Calculated properties

Crystal & Space group & Case & Theory & Remark & Result \\
\hline
W substituting for Co at the coincidence interface of Si-terminated CoSi2(111) with Ta-terminated WC-type TaN(0001) & - & one solute atom per 0.86 nm², matched at 7:12 surface cells, rotated by 10.9°, TaN strained by -2.2% and -2.2% & r²SCAN & not checked against measurements; an idealized interface, with no sites tried inside the TaN; the conductor would break within itself first & free-surface segregation energy from its most stable form, off the lattice sites beside an empty Co site, in bulk CoSi2 (negative if bound) (solute on the CoSi2 fracture surface) -0.81 eV \\
nitrogen vacancy near the Si$_{3}$N$_{4}$/GaN(1$\bar{1}$00) interface & - & 3-coordinated site (all Si) in amorphous Si$_{3}$N$_{4}$, 4.1 Å away from interface 2 & HSE & one site in one model; this method missed its lab check & isotropic hyperfine coupling constant A$_{iso}$ of the 29Si nucleus with the most spin density, charge state 0 -688.2 MHz \\
alpha-quartz SiO$_{2}$ & P3$_{2}$21, No. 154 & zirconium replacing silicon paired with sulfur replacing oxygen, N↑ − N↓ equivalent to 1 μB at q = +3 and 0 μB at q = +2, higher-lying local minimum at q = +2 & HSE & it has rearranged away from the named sites; an unsure charge correction; such energies were too low in their lab check & E$_{em}$ for electron capture at q = +3 (vertical, if radiative) 5.25 eV; vertical hole photoionization energy of the defect in charge state +3 2.57 eV \\
Ni on W sites at the (211) twin boundary in C11b WSi$_{2}$ & - & solute on the W site 1.6 Å away from the interface plane, boundary area of 0.85 nm² per solute atom & r²SCAN & not checked against measurements & E$_{seg}$ relative to a substitutional site in bulk WSi$_{2}$ (negative if bound) -0.87 eV \\
Sb-doped InGaZnO$_{4}$ (R3m, 25% of Ga sites substituted, 3.1×10²¹ cm⁻³) & - & gallium and zinc occupying different crystal layers, neutral dopant superlattice, r2SCAN cell parameters of the undoped host, site symmetry m (C$_{s}$), SOC excluded & TASK on r2SCAN geometries & not checked against measurements & mean energy of the Sb p level in the conduction band relative to the VBM 4.18 eV; bottom of the Sb p level in the conduction band (above the valence band edge) 3.55 eV; E$_{top}$ of the Sb p conduction-band level, E − E$_{VBM}$ 4.96 eV; occupation of the Sb p level in the conduction band 0.0 %; share on Sb of the Sb p level in the conduction band 39 % \\
interstitial C near the interface of Al2O3 on 4H-SiC(0001) & - & 4.0 Å into the amorphous Al2O3 from interface 2, the C face, (000-1), of 4H-SiC against Al2O3, bonded to 1 Al + 2 O at charge +2, bonded to 5 Al at charge -4 & r²SCAN & one site in one model; includes a wider rearrangement of the stack; the defect moves or rebonds away from this site; not converged with the cell's size; its depth differs with its charge; the same calculation in HSE06 missed its lab check & effective correlation energy U_eff at charge state -3 0.72 eV \\
zircon (ZrSiO$_{4}$) & - & niobium replacing zirconium & r2SCAN with HSE06 band edges & less sure for a partly filled d or f shell; the host's gap may be too narrow; this method missed its lab check & transition level ε(0/+1) measured from the VBM 3.98 eV; transition level ε(0/+1) measured down from the CBM 2.47 eV \\
Cl_O defect in a-In-Ga-Zn-O with a cation ratio of In:Ga:Zn = 3:2:1 & - & averaged across sites & HSE & a learned potential made the glass; not checked against measurements; a lower hop is often missed; one hop doesn't show how mobile it is; the sites that gave a value needn't be typical & minimum Cl jump barrier, charge state +1 1.79 eV \\
amorphous indium gallium zinc oxide with an atomic ratio of In:Ga:Zn = 2:1:2 & - & In atom (bonded to 6 O; 2.62 Å from the defect) at interstitial H (charge -1; as H on metal; nearest metals Zn at 1.6 Å, In at 2.1 Å, In at 2.6 Å, In at 3.0 Å and In at 3.4 Å) & r²SCAN & not checked against measurements; a learned potential made the glass; usually not the lowest form at this charge; without the cell's charged background, about 0.2 eV higher per unit of positive charge; with the core hole its sign may differ & initial-state ΔBE(In 1s) vs. the In mean in the defect-free film 0.51 eV; initial-state chemical shift of the In 1s XPS binding energy from the same atom's defect-free value 0.09 eV \\
a-In-Zn-O (cation ratio In:Zn = 1:2) & - & 24 In atoms, defect-free quenched configuration #5 & r²SCAN & not checked against measurements; a learned potential made the glass & average initial-state In 1s binding energy shift of the 3 atoms coordinated by 4 O, relative to the average over all In atoms 0.45 eV; average initial-state In 1s binding energy shift of the 7 atoms coordinated by 5 O, relative to the average over all In atoms 0.15 eV; average initial-state In 1s binding energy shift of the 14 atoms coordinated by 6 O, relative to the average over all In atoms -0.17 eV \\
a-Ga-Zn-O (cation ratio Ga:Zn = 1:2) & - & O atom (bonded to 1 Ga and 3 Zn; 3.89 Å from the defect) at interstitial H (charge +1; as a hydroxyl; nearest metals Zn at 2.5 Å, Zn at 2.5 Å, Zn at 2.5 Å, Zn at 2.8 Å and Zn at 2.8 Å) & HSE06 on r2SCAN geometries & such values missed their lab check; a learned potential made the glass & C_Q(¹⁷O) 3.27 MHz \\
monoclinic Ga$_{2}$O$_{3}$ & - & lithium replacing gallium paired with beryllium replacing gallium, charge 0, spin 1/2, on the Ga site with 4 O at a mean 1.84 Å and the Ga site with 4 O at a mean 1.84 Å, about C1 symmetry, nucleus: Be with 3 O at 1.61 to 1.65 Å, part of the defect, 3.09 Å from the atom with the most spin & PBEsol on HSE06 geometries & - & isotropic hyperfine coupling constant for ⁹Be 1.81 MHz; ⁹Be anisotropic hyperfine parameter b (A∥ = a + 2b) -0.71 MHz; ⁹Be nuclear quadrupolar coupling constant C$_{Q}$ 1.61 MHz; local spin population from Voronoi analysis -0.002 electrons \\
reaction Cu(hfac)(cod)* → Cu(hfac)* + cod* on Al-terminated θ-CuAl2(001) precovered with 3.8 C2H5 per nm² & - & 1.83 nm² cell, cod: 1,5-cyclooctadiene, hfac: hexafluoroacetylacetonate & rev-vdW-DF2 & the surface itself rearranges; the layer rearranges into a higher form than its reference, and a lower one may exist; further bonds break past the saddle & transition-state Cu–C bond length for the bond being broken 2.73 Å; magnitude of the TS imaginary frequency with the slab atoms held fixed 39 cm⁻¹; net Bader charge of the adsorbate at the transition state -2.49 e; ZPE correction to E$_{a}$,fwd -0.03 eV \\
the product complex of the gas-phase ligand exchange TiBr4 + In(CH3)3 → Ti(CH3)Br3 + In(CH3)2Br & - & singlet & ωB97M-V//ωB97X-D3(BJ) & not checked against measurements & enthalpy change from the free reactants at 298 K -80.5 kJ/mol \\
baddeleyite (ZrO$_{2}$) & - & carbon replacing oxygen paired with aluminum replacing zirconium, charge state +3, at the O site coordinated by 3 Zr at 2.05–2.16 Å & r²SCAN & - & Bader charge of one O atom 3.6 Å from the defect center (higher value of the 2 types at that distance) -1.30 e; QTAIM charge of a single Zr atom 3.6 Å away from the defect centre 2.68 e; average Bader charge of 2 Zr atoms 3.7 Å from the defect center 2.66 e; QTAIM charge of a single Zr atom 3.8 Å away from the defect centre 2.66 e; QTAIM charge of a single O atom 3.9 Å away from the defect centre -1.34 e; QTAIM charge of a single O atom 5.6 Å away from the defect centre -1.33 e \\
bare (111) slab of bixbyite-phase Y$_{2}$O$_{3}$ & - & S atom (in C2H5S; bonded to C, and to 3 Y of the surface) of reacted EtSH (split into C2H5S (on Y) and H (on O)), adsorbed at an areal density of 0.52/nm² & HSE06 ΔSCF on r2SCAN+rVV10 geometries & its lab check passed, but had no case like this; other products may be lower & S 2p3/2 BE (vs. E$_{vac}$ of the adsorbate-free surface, one-point calibration to experiment) 166.32 eV \\